Simulation summary

When the etch step F2(g) → F (on a further Si and a further Si) + F (on a further Si), with the surface's Si-Si parted (the first reaction of F2 near the Si-O back bond of (*O)2(*SiF)SiF; O inserted in two of its back bonds) on (2×1) Si(100) with one fluorine atom chemisorbed on each atom of the surface dimers (1.18 nm² cell) is calculated with HSE06-D3(BJ)//r2SCAN+rVV10 (remark: r2SCAN+rVV10 missed its lab check on barriers; another bond may react more easily; the saddle may be that of another motion), the ΔE‡ relative to the adsorbed reactants is 0.04 eV, the transition-state energy relative to the separated reactants is -0.01 eV, the reverse barrier is 5.66 eV and the overall activation barrier ΔE‡ (largest uphill difference between any state and a subsequent one) is 0.04 eV.
We ran rev-vdW-DF2//r2SCAN+rVV10 on the reaction O-SiMe2(NMe2)* + O3 → O-SiMe(NMe2)(CH2-OOOH)* (oxidant's insertion; following O-H* + SiMe2(NMe2)2 → O-SiMe2(NMe2)* + HNMe2; the grafted Si is bonded to one O of the surface) on α-cristobalite SiO₂(101) terminated by 4.9 non-geminal single silanol groups per nm² (1.63 nm² cell) (remark: not checked against measurements; an electron probably moves on adsorption; one determinant describes ozone poorly; the surface has already gained unpaired spins) and found that its forward reaction barrier from the adsorbed state is 1.05 eV.